DFT results

transition state for B diffusion into the stepped Ir(211) surface, B coverage 1.4 atoms/nm², between the most stable subsurface sites at depths of up to 2.15 Å and 2.15–4.3 Å / rev-vdW-DF2 / vertical offset of B above the highest atoms of the clean substrate -2.69 Å / r(B–nearest Ir) 2.00 Å / AIM atomic charge q_B 0.53 e